Computed values

Task: estimate the r²SCAN result for La2Ag3AuAl4 (P-4m2, #115).
Answer: elastic constant (C11) 139 GPa, elastic constant (C12) 46.9 GPa, elastic constant (C13) 72.6 GPa, elastic constant (C33) 117 GPa, elastic constant (C44) 45.8 GPa and elastic constant (C66) 29.3 GPa

Task: estimate the r²SCAN result for Pd8Au3 (C2/m, #12).
Answer: elastic constant (C44) 67.1 GPa, elastic constant (C55) 39.0 GPa, elastic constant (C66) 69.3 GPa, elastic constant (C15) -19.5 GPa, elastic constant (C25) 0.9 GPa and elastic constant (C35) 19.8 GPa

Task: estimate the r²SCAN result for Sc2SiO4(CO3) (P-1, #2).
Answer: elastic constant (C11) 314 GPa, elastic constant (C12) 110 GPa, elastic constant (C13) 73.0 GPa, elastic constant (C22) 240 GPa, elastic constant (C23) 105 GPa and elastic constant (C33) 259 GPa

Task: estimate the r²SCAN result for Mg2ZrZn (P4mm, #99).
Answer: elastic constant (C11) 106 GPa, elastic constant (C12) 40.2 GPa, elastic constant (C13) 43.5 GPa, elastic constant (C33) 85.7 GPa, elastic constant (C44) 65.0 GPa and elastic constant (C66) 33.6 GPa